Computed values

vdW-DF2 run on AgBGeO4 in I-4 finished: optical absorption threshold at 10 per micron = 3.295 eV, reflectance (589 nm) = 12.55 %, n(589 nm) = 2.096, extinction coefficient at 589 nm = 0.051, n(193 nm) = 1.892, extinction coefficient at 193 nm = 0.563